When La2CuAgGe2 [P-6m2] is calculated with HISS, the density of electronic states g(E) within roughly 0.2 eV on either side of the Fermi level is 0.154 states/eV per atom. We ran AM05 on ScHf2Ir3 [No. 123] and found that its V/N is 17 Å3/atom.